[DD-RSH-CAM] anatase TiO2 in I4_1/amd, Cl substituting for O (ClO): distance from the Cl atom to its nearest neighbour, Ti (charge +1) = 2.32 Å, displacement of the Cl atom from the lattice site (charge +1) = 0.63 Å, distance from the Cl atom to its nearest neighbour, Ti (charge 0) = 2.30 Å, displacement of the Cl atom from the lattice site (charge 0) = 0.51 Å